First-principles data

[Boltzmann equation in PET-MAD, on a structure that the potential relaxed and DFT didn't] AgHg2GaS4 (I-42m), temperature: 300: MLIP-BTE average phonon linewidth normalized by frequency at 300 K = 9.43 %
[Boltzmann equation in PET-MAD, on a structure that the potential relaxed and DFT didn't] TlGaTe2 (I4/mcm), temperature: 300: MLIP-BTE average phonon linewidth normalized by frequency at 300 K = 14.17 %